Computed values

Sr2FeO2F2 in I4/mmm, -2.4% uniaxial strain along [110] by PBEsol => lowest Γ-point phonon frequency excluding acoustic modes (imaginary reported as negative) 120.2 cm^-1
RbLiHgF6 in P312 by HISS (remark: doubtful: a missing or small moment may come from starting with too little spin, or none) => lowest Γ-point phonon frequency excluding acoustic modes (imaginary reported as negative) -3203 cm^-1
SrZrSi2O7 in C2, -1% biaxial strain in the (001) plane by r2SCAN => lowest Γ-point phonon frequency excluding acoustic modes (imaginary reported as negative) 60.41 cm^-1, mean electronic dielectric constant ε∞ 3.193, direction-averaged n(0) 1.787
hexagonal InGaScP3 in #186 by PBEsol => lowest Γ-point phonon frequency excluding acoustic modes (imaginary reported as negative) 18.65 cm^-1